With r²SCAN+rVV10 with HSE06 band edges, we obtain for the AgGaS<sub>2</sub>(103)/LiNbO<sub>2</sub>(0001) heterojunction a band offset VBM(AgGaS<sub>2</sub>) − VBM(LiNbO<sub>2</sub>) of -0.722 eV and a band offset CBM(AgGaS<sub>2</sub>) − CBM(LiNbO<sub>2</sub>) of -0.810 eV.
With r²SCAN+rVV10 with HSE06 band edges, we obtain for P42/nmc ZrO2(101) on P63/mmc WS2(0001) a band offset VBM(ZrO<sub>2</sub>) − VBM(WS<sub>2</sub>) of -2.73 eV and a band offset CBM(ZrO<sub>2</sub>) − CBM(WS<sub>2</sub>) of 1.45 eV.
Calculations on the SrIn<sub>2</sub>P<sub>2</sub>(0001)/YPO<sub>4</sub>(100) heterojunction with r²SCAN+rVV10 with HSE06 band edges yield a band offset VBM(SrIn<sub>2</sub>P<sub>2</sub>) − VBM(YPO<sub>4</sub>) of 4.52 eV and a band offset CBM(SrIn<sub>2</sub>P<sub>2</sub>) − CBM(YPO<sub>4</sub>) of -2.35 eV.
Calculations on F-43m CuI(110) on P-1 Mg2V2O7(001) with r²SCAN+rVV10 with HSE06 band edges yield a band offset VBM(CuI) − VBM(Mg<sub>2</sub>V<sub>2</sub>O<sub>7</sub>) of 3.30 eV and a band offset CBM(CuI) − CBM(Mg<sub>2</sub>V<sub>2</sub>O<sub>7</sub>) of 1.64 eV.
Calculations on the NaH(100)/triclinic HfZrO<sub>4</sub>(101) [baddeleyite (-101)] heterojunction with r²SCAN+rVV10 with HSE06 band edges yield a band offset VBM(NaH) − VBM(HfZrO<sub>4</sub>) of 0.709 eV and a band offset CBM(NaH) − CBM(HfZrO<sub>4</sub>) of 0.237 eV.
Calculations on the CaMgC<sub>2</sub>O<sub>6</sub>(10-11)/Cr<sub>2</sub>O<sub>3</sub>(01-12) heterojunction with r²SCAN+rVV10 with HSE06 band edges yield a band offset VBM(CaMgC<sub>2</sub>O<sub>6</sub>) − VBM(Cr<sub>2</sub>O<sub>3</sub>) of -1.60 eV and a band offset CBM(CaMgC<sub>2</sub>O<sub>6</sub>) − CBM(Cr<sub>2</sub>O<sub>3</sub>) of 1.05 eV.
With r²SCAN+rVV10 with HSE06 band edges, we obtain for the hexagonal Si<sub>3</sub>N<sub>4</sub>(11-20)/CsAu(110) heterojunction a band offset VBM(Si<sub>3</sub>N<sub>4</sub>) − VBM(CsAu) of -0.780 eV and a band offset CBM(Si<sub>3</sub>N<sub>4</sub>) − CBM(CsAu) of 3.94 eV.
Calculations on the HfGeTe<sub>4</sub>(010)/CdTe(110) heterojunction with r²SCAN+rVV10 with HSE06 band edges yield a band offset VBM(HfGeTe<sub>4</sub>) − VBM(CdTe) of 0.855 eV and a band offset CBM(HfGeTe<sub>4</sub>) − CBM(CdTe) of 0.215 eV.
With r²SCAN+rVV10 with HSE06 band edges, we obtain for the Rh<sub>2</sub>O<sub>3</sub>(001)/Sc<sub>2</sub>O<sub>3</sub>(110) heterojunction a band offset VBM(Rh<sub>2</sub>O<sub>3</sub>) − VBM(Sc<sub>2</sub>O<sub>3</sub>) of 1.14 eV and a band offset CBM(Rh<sub>2</sub>O<sub>3</sub>) − CBM(Sc<sub>2</sub>O<sub>3</sub>) of -1.99 eV.
With r²SCAN+rVV10 with HSE06 band edges, we obtain for the CdTe(110)/SrAl<sub>4</sub>O<sub>7</sub>(001) heterojunction a band offset VBM(CdTe) − VBM(SrAl<sub>4</sub>O<sub>7</sub>) of 2.31 eV and a band offset CBM(CdTe) − CBM(SrAl<sub>4</sub>O<sub>7</sub>) of -1.99 eV.
With r²SCAN+rVV10 with HSE06 band edges, we obtain for the IrAs<sub>3</sub>(110)/cubic CdS(110) heterojunction a band offset VBM(IrAs<sub>3</sub>) − VBM(CdS) of 1.97 eV and a band offset CBM(IrAs<sub>3</sub>) − CBM(CdS) of 0.584 eV.
With r²SCAN+rVV10 with HSE06 band edges, we obtain for the NdSF(001)/SnO<sub>2</sub>(100) heterojunction (remark: 4f levels left out) a band offset VBM(NdSF) − VBM(SnO<sub>2</sub>) of 1.73 eV and a band offset CBM(NdSF) − CBM(SnO<sub>2</sub>) of 0.931 eV.
With r²SCAN+rVV10 with HSE06 band edges, we obtain for the rhombohedral LaAlO<sub>3</sub>(0001)/AlGaN<sub>2</sub>(010) [wurtzite (10-10)] heterojunction a band offset VBM(LaAlO<sub>3</sub>) − VBM(AlGaN<sub>2</sub>) of -1.44 eV and a band offset CBM(LaAlO<sub>3</sub>) − CBM(AlGaN<sub>2</sub>) of -0.582 eV.
Calculations on the SnF<sub>4</sub>(001)/InP(100) heterojunction with r²SCAN+rVV10 with HSE06 band edges yield a band offset VBM(SnF<sub>4</sub>) − VBM(InP) of -4.26 eV and a band offset CBM(SnF<sub>4</sub>) − CBM(InP) of -0.0986 eV.
With r²SCAN+rVV10 with HSE06 band edges, we obtain for P42/nmc ZrO2(101) on I41/a ZrGeO4(112), fit 2 a band offset VBM(ZrO<sub>2</sub>) − VBM(ZrGeO<sub>4</sub>) of -0.153 eV and a band offset CBM(ZrO<sub>2</sub>) − CBM(ZrGeO<sub>4</sub>) of -0.283 eV.
Calculations on the SrSe(100)/MoSe<sub>2</sub>(0001) heterojunction with r²SCAN+rVV10 with HSE06 band edges yield a band offset VBM(SrSe) − VBM(MoSe<sub>2</sub>) of 0.343 eV and a band offset CBM(SrSe) − CBM(MoSe<sub>2</sub>) of 1.88 eV.
Calculations on Fm-3m MgS(100) on Pmc21 AlGaN2(100) [wurtzite (11-20)] with r²SCAN+rVV10 with HSE06 band edges yield a band offset VBM(MgS) − VBM(AlGaN<sub>2</sub>) of -0.00768 eV and a band offset CBM(MgS) − CBM(AlGaN<sub>2</sub>) of -0.562 eV.
With r²SCAN+rVV10 with HSE06 band edges, we obtain for F-43m LuNiSb(100) on Fd-3m Si(100), fit 2 a band offset VBM(LuNiSb) − VBM(Si) of 0.453 eV and a band offset CBM(LuNiSb) − CBM(Si) of -0.319 eV.
With r²SCAN+rVV10 with HSE06 band edges, we obtain for the NaInS<sub>2</sub>(10-14)/tetragonal BaTiO<sub>3</sub>(100) heterojunction a band offset VBM(NaInS<sub>2</sub>) − VBM(BaTiO<sub>3</sub>) of 0.784 eV and a band offset CBM(NaInS<sub>2</sub>) − CBM(BaTiO<sub>3</sub>) of 0.304 eV.
Calculations on the Ba<sub>2</sub>ZnAs<sub>2</sub>(010)/InGaO<sub>3</sub>(10-12) heterojunction with r²SCAN+rVV10 with HSE06 band edges yield a band offset VBM(Ba<sub>2</sub>ZnAs<sub>2</sub>) − VBM(InGaO<sub>3</sub>) of 3.40 eV and a band offset CBM(Ba<sub>2</sub>ZnAs<sub>2</sub>) − CBM(InGaO<sub>3</sub>) of 1.22 eV.
Calculations on the ZrSe<sub>2</sub>(0001)/Si(100) heterojunction, coincidence cell 3 with r²SCAN+rVV10 with HSE06 band edges yield a band offset VBM(ZrSe<sub>2</sub>) − VBM(Si) of -0.0232 eV and a band offset CBM(ZrSe<sub>2</sub>) − CBM(Si) of -0.293 eV.
With r²SCAN+rVV10 with HSE06 band edges, we obtain for the ZnGeO<sub>3</sub>(0001)/hexagonal BN(0001) heterojunction a band offset VBM(ZnGeO<sub>3</sub>) − VBM(BN) of -0.179 eV and a band offset CBM(ZnGeO<sub>3</sub>) − CBM(BN) of -1.23 eV.
Calculations on the cubic ZrO<sub>2</sub>(111)/Li<sub>2</sub>O(111) heterojunction with r²SCAN+rVV10 with HSE06 band edges yield a band offset VBM(ZrO<sub>2</sub>) − VBM(Li<sub>2</sub>O) of 0.0897 eV and a band offset CBM(ZrO<sub>2</sub>) − CBM(Li<sub>2</sub>O) of -1.58 eV.
With r²SCAN+rVV10 with HSE06 band edges, we obtain for the RuSi(100)/SnO<sub>2</sub>(100) heterojunction, coincidence cell 2 a band offset VBM(RuSi) − VBM(SnO<sub>2</sub>) of 3.17 eV and a band offset CBM(RuSi) − CBM(SnO<sub>2</sub>) of 1.02 eV.